Calculated properties

When Na$_{\mathrm{i}}$ in zinc-blende boron nitride (charge +1) is calculated with HSE06, the nearest-neighbor Na–B distance (4 B atoms) is 1.77 Å, the radial force constant k$_r$ between Na and each of its 4 nearest B neighbours is 18.2 eV/Å², the nearest-neighbor Na–N distance (6 N atoms) is 1.90 Å and the radial force constant k$_r$ between Na and each of its 6 nearest N neighbours is 15.5 eV/Å².